r2SCAN meta-GGA run on Fe2Pt3 (1 0 0) surface [Fdd2], t_film = 9.2 Å finished: theoretical band gap = 0.00 eV
r2SCAN+rVV10 run on AuGa2 [Fm-3m], (111) surface, 14.0 Å film finished: theoretical band gap = 0.00 eV; vs experiment: bulk AuGa2 (CaF2 type, Fm-3m): band gap = 0 eV (a metal, no gap)
HSE06 hybrid DFT run on Ti3Ru2Sn3 [P-62m] finished: theoretical band gap = 0.00 eV
HSE06 hybrid DFT run on YbAl2Si2 (11-20) surface [P-3m1], t_film = 4.1 Å finished: theoretical band gap = 0.88 eV
HISS+SOC run on CaThI6 [C2/m], sheet, 3 layers finished: theoretical band gap = 3.71 eV
GGA-PBEsol run on TiAg2Al [Fm-3m] finished: theoretical band gap = 0.00 eV
GAM run on Rb2CdZn2S4 [C2/m] finished: theoretical band gap = 2.18 eV
r2SCAN meta-GGA run on Cs2TlVSe4 [I-42m] finished: theoretical band gap = 1.86 eV
HSE06 hybrid DFT run on Cu2GaBSeS3 [Cc] finished: theoretical band gap = 0.80 eV
GGA-PBEsol run on Pd4Au3 (0 0 1) surface [Immm], t_film = 9.9 Å finished: theoretical band gap = 0.00 eV
HISS run on Ti4CrN5 (0 0 1) surface [I4/mmm], t_film = 10.4 Å (remark: not the ground state) finished: theoretical band gap = 0.00 eV
HSE12s run on CaPbHgO2Cl2 [Cm] finished: theoretical band gap = 4.03 eV
HSE06 hybrid DFT run on GaAl7Sb7As [Pmm2] finished: theoretical band gap = 1.08 eV
HSE06 hybrid DFT run on InTiO2 [C2/m] finished: theoretical band gap = 0.00 eV
WC run on W2MoCrN4 (11-20) surface [P-6m2], t_film = 7.0 Å finished: theoretical band gap = 0.00 eV
HISS+SOC run on TaNb2VC2 [P3m1], (11-20) surface, 4.6 Å film finished: theoretical band gap = 0.00 eV